Calculated properties

ωB97M-V//ωB97X-D3(BJ) gives the gas-phase dissociation MoCp(OMe)⁻ → MoCp + OCH3⁻ (remark: not checked against measurements) a 0 K dissociation energy of 3.79 eV. ωB97M-V//ωB97X-D3(BJ) gives the gas-phase dissociation ZnCl(OEt)⁻ → ZnCl⁻ + OEt (remark: not checked against measurements; a structure keeps a stray imaginary mode) a 0 K dissociation energy of 2.07 eV. ωB97M-V//ωB97X-D3(BJ) predicts that the gas-phase dissociation BMe2(NCO)⁻ → BMe2 + NCO⁻ (remark: not checked against measurements; the ion is at best metastable) has a 0 K dissociation energy of 2.09 eV. ωB97M-V//ωB97X-D3(BJ) predicts that the gas-phase dissociation GaMe2(NHtBu)⁻ → GaMe2⁻ + NHtBu (remark: not checked against measurements; the ion is at best metastable) has a 0 K dissociation energy of 2.47 eV. ωB97M-V//ωB97X-D3(BJ) gives the gas-phase dissociation SnMe4⁺ → SnMe3⁺ + CH3 (remark: not checked against measurements) a 0 K dissociation energy of 0.68 eV. ωB97M-V//ωB97X-D3(BJ) predicts that the gas-phase dissociation SiMe2(CF3)⁻ → SiMe(CF3) + CH3⁻ (remark: not checked against measurements) has a 0 K dissociation energy of 4.35 eV. ωB97M-V//ωB97X-D3(BJ) predicts that the gas-phase dissociation CH2Cl⁻ → CH2⁻ + Cl (remark: not checked against measurements) has a 0 K dissociation energy of 4.11 eV. ωB97M-V//ωB97X-D3(BJ) gives VOCl₂⁻ formation by gas-phase elimination of atomic Cl from VOCl₃⁻ (remark: not checked against measurements; unsure, as CCSD(T) disagrees) a 0 K dissociation energy of 3.83 eV. ωB97M-V//ωB97X-D3(BJ) predicts that the gas-phase dissociation GaCl(NEt2)⁻ → Ga(NEt2) + Cl⁻ (remark: not checked against measurements) has a 0 K dissociation energy of 1.25 eV. ωB97M-V//ωB97X-D3(BJ) gives the gas-phase dissociation Sn(vinyl)⁺ → Sn + C2H3⁺ (remark: not checked against measurements; an atom's spin-orbit lowering may be too small) a 0 K dissociation energy of 4.41 eV. ωB97M-V//ωB97X-D3(BJ) gives the gas-phase dissociation MoCpCl(CO)3⁺ → MoCpCl(CO)2⁺ + CO (remark: not checked against measurements; far from the other functionals) a 0 K dissociation energy of 0.83 eV. ωB97M-V//ωB97X-D3(BJ) gives the gas-phase dissociation SiMe2(SiH3)⁻ → SiMe(SiH3)⁻ + CH3 (remark: not checked against measurements) a 0 K dissociation energy of 2.98 eV. ωB97M-V//ωB97X-D3(BJ) gives the gas-phase dissociation C6H5I⁺ → Ph⁺ + I (parent molecule: iodobenzene) (remark: not checked against measurements) a 0 K dissociation energy of 2.26 eV. ωB97M-V//ωB97X-D3(BJ) predicts that the gas-phase dissociation BEt2Cl⁻ → BEt2⁻ + Cl (remark: not checked against measurements; the ion is at best metastable) has a 0 K dissociation energy of 4.74 eV. ωB97M-V//ωB97X-D3(BJ) gives the gas-phase dissociation V(OiPr)3⁻ → V(OiPr)2⁻ + OiPr (remark: not checked against measurements) a 0 K dissociation energy of 3.98 eV. ωB97M-V//ωB97X-D3(BJ) predicts that loss of neutral CF₃ from Ta(CF₃)Cl₄⁻ to form TaCl₄⁻ in the gas phase (remark: not checked against measurements; a ground state's spin is unsure) has a 0 K dissociation energy of 3.10 eV.